According to ωB97X-D3(BJ), the exchange reaction WF6(g) + Al(CH3)2Cl(g) → WClF5(g) + Al(CH3)2F(g) has a r(W–F) of the reacting bond in the first reactant of 1.84 Å, a Mayer bond order of the reacting W-F bond in the first reactant of 1.09, an atomic charge of W in the first reactant from Hirshfeld population analysis of 0.99 e, an Al–Cl bond length (reacting bond, second reactant) of 2.11 Å, an Al–Cl Mayer bond order in the second reactant (reacting bond) of 1.14 and a Hirshfeld charge on Al in the second reactant of 0.58 e.
At the r2SCAN+rVV10 level, a full inhibitor layer of benzoic acid (bound by PhCOOH → C7H5O2* + ½ H2) on clean Ru(0001) surface (A = 1.57 nm², θ = 1.9 molecules nm⁻²) (remark: this method missed its lab check on layers' densities and losses) shows a total reaction energy of the layer divided by its number of molecules of -3.64 eV and a reaction energy for re-adsorption of the most weakly bound molecule of -3.66 eV.
According to optB88-vdW//r2SCAN+rVV10, the reaction [C2F3O2]* + Hf(NMe2)4 → NMe2* + [C2F3O2]Hf(NMe2)3* (Hf(NMe2)4 = tetrakis(dimethylamido)hafnium) at a full inhibitor layer of CF3COOH (bound by CF3COOH + OH* → C2O2F3* + H2O; 4.2 per nm²), less one molecule per cell, on amorphous HfO2 with 6.7 OH/nm² (cell footprint 1.19 nm²) (remark: not checked against measurements; from a constrained structure, not a true saddle; one patch of a glass that a learned potential made; the constraint may raise the top) has a transition-state energy referenced to the reactants at infinite separation of -0.69 eV and an activation barrier from the adsorbed state of 0.50 eV.
According to rev-vdW-DF2, a bilayer of α-In2Se3-type Ga2Se3 (fourfold side down) on α-In2Se3-type Ga2Se3 (fourfold side up) in AcBbA BaAcB stacking (bottom-up stacking notation, uppercase anions) (remark: not checked against measurements) has an interlayer shear mode frequency in the rigid-layer approximation of 11.1 cm-1 and a rigid-layer LBM frequency of 22.7 cm-1.
According to RPBE//rev-vdW-DF2, the reaction CH2CO* → CH2* + CO* on Co(0001) (remark: not checked against measurements) has a reaction energy relative to isolated adsorbed species, without coadsorbate interactions of -0.66 eV.
According to r2SCAN + T-matrix and Boltzmann transport, a carbon substitutional on oxygen (CO) in rutile stannic oxide (P42/mnm) (1E20 defects/cm3 of charge +4, C shifted off its lattice site (interstitial-like, adjacent vacancy), no phonon scattering by carriers, direction-averaged) (remark: this method missed its lab check on dopants that give free carriers; the defect's scattering is probably a little low) has a lattice thermal conductivity (T = 300 K, boundary mean free path Λ_b = 20 nm) of 7.40 W m⁻¹ K⁻¹, a lattice thermal conductivity (T = 300 K, boundary mean free path Λ_b = 100 nm) of 10.4 W m⁻¹ K⁻¹ and a lattice thermal conductivity (T = 300 K, boundary mean free path Λ_b = 1000 nm) of 13.7 W m⁻¹ K⁻¹.
According to rev-vdW-DF2, gaseous Zr(C5H5)2(CH3Se)2 (CH3Se has SMILES C[Se-]) (from the crystal with space group P41212, 4 formula units per primitive cell, hypothetical packing copied from the Hf analogue) has a dipole moment of 2.56 D, a d_avg(Zr–Se) of 2.633 Å and a d_avg(Zr–C) of 2.524 Å.
At the a collision-limit estimate on ωB97M(2)//PBE0-D3(BJ) level, the gas-phase reaction Zr(GeH3)Cl3 → ZrCl3 + GeH3 (remark: not checked against measurements) shows an upper-limit estimate of log10(k_∞ / s⁻¹) at T = 200 °C of -7.0, an upper-limit estimate of log10(k_∞ / s⁻¹) at T = 300 °C of -2.6 and an upper-limit estimate of log10(k_∞ / s⁻¹) at T = 400 °C of 0.4.